Computed values

Formula & Symmetry & System & Functional & Result \\
\hline
La$_2$FeVO$_6$ & #14 & - & r2SCAN+U & formation enthalpy -3.0 eV per atom \\
Cs$_2$Te$_4$O$_9$ & #1 & - & r²SCAN & theoretical band-gap energy 2.9 eV \\
RbY$_2$CuS$_4$ & #63 & - & HSE06 & theoretical band-gap energy 1.9 eV \\
Lu$_2$Sc$_2$NH$_4$ & #164 & wavelength: 720, thickness: 10 & PBE & lowest plasma energy ħω_p over all polarisations 0.64 eV; reflectivity at 720 nm 31 %; localised surface plasmon Q factor (−ε$_1$/ε$_2$) for 720 nm light 0.00; L* colour parameter 66; colour coordinate a* -6; b* 6 \\